crystal	symmetry	functional	remark	density of states within about 0.2 eV of the Fermi energy [states/eV per atom]	DOS spin polarization near EF [%]	largest atomic spin magnetic moment [μB]
Ni2AgAu	P2/m	HSE06	doubtful: the cell isn't fully relaxed	0.236	-5.80	1.025